Simulation summary

gaseous SiMe3(SiMe3) by PBE0-D3(BJ) → Si-C bond distance, center to ligand 1.883 angstrom, Si-Si distance (centre to ligand) 2.349 Å, intrinsic atomic orbital charge on the central Si 0.86 e
monoclinic HfO2(010) between TiN(001) electrodes with 3.7 more O per nm², added O atom (bonded to 5 Ti at 2.10 to 2.24 Å; in the electrode's outer plane) at O on N's site (in the electrode's outer plane) in a stack by PBEsol ΔSCF on r2SCAN geometries (remark: atoms' shifts narrowly missed their lab check; one small model of the interface; the shift's zero is unsure by a few tenths of an eV) → ΔBE(O 1s) vs. the defect-free m-HfO₂(010) mean at 3–5.5 Å from the metal -0.21 eV, O 1s ΔBE, initial-state part (ref. mean line 3–5.5 Å from the metal in defect-free m-HfO₂(010)) 0.78 eV, O 1s core-level shift due to final-state effects, taking as reference the mean line 3 to 5.5 Å from the metal in the defect-free monoclinic HfO₂(010) film -0.99 eV